First-principles data

At the r2SCAN level, an O atom (bonded to 2 In and 1 Ga; 3.62 Å from the defect) at interstitial H (charge +1; as a hydroxyl; nearest metals Zn at 2.4 Å, In at 2.6 Å, In at 2.7 Å, Ga at 2.9 Å and In at 3.4 Å) in a-InGaZnO4 (low density, 5.53 g/cc) (remark: not checked against measurements; a learned potential made the glass; includes a lasting rearrangement of the glass; without the cell's charged background, about 0.2 eV higher per unit of positive charge; with the core hole its sign may differ) shows an initial-state O 1s core-level binding energy shift relative to the O average in the defect-free film of 0.08 eV and a defect-induced initial-state shift in the O 1s binding energy of the same atom of -0.01 eV.